Task: estimate the PBE result for the Heusler Fe2SnTi (110) surface (4.2 Å film) (remark: doubtful).
Answer: electronic DOS in a window of about ±0.2 eV centered on the Fermi energy 1.613 states/eV per atom

Q: What does PBE give for the Co2Cu (110) surface (space group I4/mmm, no. 139) (3.6 Å film)?
A: The electronic DOS in a window of about ±0.2 eV centered on the Fermi energy is 1.339 states/eV per atom, the spin polarization around the Fermi energy is -77.34 % and the maximum local spin moment is 1.819 μB.

Q: What does PBEsol give for the N3Nb2Ta (010) surface (space group Amm2, no. 38) (5.9 Å film)?
A: The electronic DOS in a window of about ±0.2 eV centered on the Fermi energy is 0.578 states/eV per atom.

Q: What does revPBE give for the (11-20) surface of Si2CGe (space group R3m) (6.7 Å film) (remark: doubtful)?
A: The electronic DOS in a window of about ±0.2 eV centered on the Fermi energy is 0.319 states/eV per atom.